First-principles data

| Compound | Space group | System | Method | Remark | Result |
|---|---|---|---|---|---|
| CO on an amorphous HfO2 film surface with [OH] = 6.7 nm⁻² | - | non-dissociative adsorption, θ = 0.84 nm⁻² | r²SCAN+rVV10 | one small patch, and a learned potential made the glass | q_ads (Bader, net) -0.02 e; adsorbate-induced shift of the vacuum level -0.08 eV |
| the reaction cyclo[CH2CH2CH2CH2CHCH]* → cyclo[CH2CH2CH2CHCHCH]* + H* on Ru(0001) | - | - | optB88-vdW//rev-vdW-DF2 | not checked against measurements | reaction energy with each species adsorbed separately -0.60 eV |
| amorphous InGaZnO4 of low density (5.53 g/cm³) | - | Zn atom (bonded to 4 O; 3.82 Å from the defect) at interstitial H (charge +1; as a hydroxyl; nearest metals Ga at 2.3 Å, In at 2.8 Å, In at 2.9 Å, In at 3.2 Å and In at 3.3 Å) | DFT-r2SCAN | such values missed their lab check; a learned potential made the glass; the sign means little, as η is near 1 | ⁶⁷Zn NMR quadrupolar coupling parameter C_Q 43.2 MHz; EFG tensor asymmetry 0.98 |
| diffusion of the interstitial H along the Σ3 (111)[1-10] symmetric tilt grain boundary in CsCl-type IrAl | - | - | RPBE | not checked against measurements | migration energy along [1-10] 0.77 eV; migration energy along [11-2] 0.77 eV; lowest-direction migration energy relative to bulk 0.21 eV; migration barrier in the easiest direction minus the bulk's, plus the segregation energy -1.20 eV |
| amorphous SiO2 with 4.1 OH/nm² | - | reaction O-H* + (O)2Sn(NMe2)2* → (O)3Sn(NMe2)* + HNMe2 (later ligand exchange; following O-H* + Sn(NMe2)4 → O-Sn(NMe2)3* + HNMe2 and then O-H* + O-Sn(NMe2)3* → (O)2Sn(NMe2)2* + HNMe2; the grafted Sn is bonded to two O of the surface), periodic surface cell, 1.45 nm² | ωB97M-V//r²SCAN+rVV10 with a CCSD(T) cluster correction | r2SCAN+rVV10 missed its lab check on barriers; may be largely strain; one patch of a glass that a learned potential made | activation energy barrier (Ea) 0.35 eV; barrier for the back reaction of the adsorbed products 1.24 eV; overall energy barrier including desorption (largest rise from any state to a later one) 1.44 eV |
| a regular O atom near the interface of amorphous SiO2 on amorphous InGaZnO4 | - | 3.1 Å into the amorphous InGaZnO4 from interface 2, total charge +1, reaction: O-H → H on another O, sought towards the channel's middle | HISS | one path at one site in one model; not checked against measurements | backward barrier 0.15 eV |
| beta-trisilicon tetranitride | No. 176 | O_i–C_N, charge +2, C1 symmetry, atom: the defect's O, with 1 C and 2 Si as neighbours | DFT-r2SCAN | - | Einstein wavenumber ν̃_E in the stiffest direction with the remaining atoms held fixed 817 cm-1; Einstein wavenumber along the intermediate principal axis (all other atoms fixed) 565 cm-1; Einstein wavenumber along the softest principal axis (all other atoms fixed) 404 cm-1 |
| alpha-gallia | No. 167 | Na_Ga, defect charge -2, concentration 1e20 cm⁻³, carrier-phonon scattering not included | PBEsol (partly with r²SCAN force constants) + T-matrix and Boltzmann transport | the same calculation in r2SCAN missed its lab check on dopants that give free carriers; the defect's scattering is probably a little low | mode-averaged phonon-defect scattering rate at ν = 1.5 THz 0.78 ns⁻¹; mode-averaged phonon-defect scattering rate at ν = 2 THz 2.2 ns⁻¹; mode-averaged phonon-defect scattering rate at ν = 3 THz 14 ns⁻¹; mode-averaged phonon-defect scattering rate at ν = 4 THz 47 ns⁻¹; mode-averaged phonon-defect scattering rate at ν = 6 THz 72 ns⁻¹; mode-averaged phonon-defect scattering rate at ν = 8 THz 120 ns⁻¹ |
| amorphous Al2O3 with 7.2 OH/nm² | - | WOCl4 adsorbed, simulation cell cross-section 1.11 nm² | optB88-vdW//r²SCAN+rVV10 | not checked against measurements; includes a surface proton's move; one patch of a glass that a learned potential made; the slab has a lower form | molecular ΔE_ads (negative for binding) -1.69 eV |
| BN | F-43m | interstitial H, neutral, 1 unpaired electron, 1e20 defects/cm³ | PBEsol (partly with r²SCAN force constants) + T-matrix and Boltzmann transport | the same calculation in r2SCAN missed its lab check; leaves out scattering by the defect's spin or reorientation; from a small supercell, whose images affect the defect strongly | κL reduction at 300 K 35 %; excess thermal resistivity at 300 K 0.62 m K/kW |
| diamond cubic elemental silicon | No. 227 | H_i–Ag_Si, charge -1, spin 1/2, about Cs symmetry, nucleus: Si with 3 Si at 2.32 to 2.36 Å and 1 Ag at 2.46 Å, with the most spin, mean of 2 alike | r²SCAN on HSE06 geometries | not fully relaxed | site spin magnetisation (Voronoi-cell integration) 0.202 electrons |
| clean Cu(100) single-crystal surface | - | ordered monolayer of the phosphonic acid C12H27O3P (R-PO(OH)2 → RPO3* + H2, R = dodecyl), coverage 3.94 molecules nm⁻², 1 per surface cell | rev-vdW-DF2 | this kind of calculation missed its lab check; such changes were mostly too negative | work function change upon coating -0.08 eV |